DFT-r2SCAN run on Zr3PdPt2Zn2Al (Amm2) finished: 450 nm reflectance = 52 %, 550 nm reflectance = 58 %, 633 nm reflectance = 58 %, 650 nm reflectance = 58 %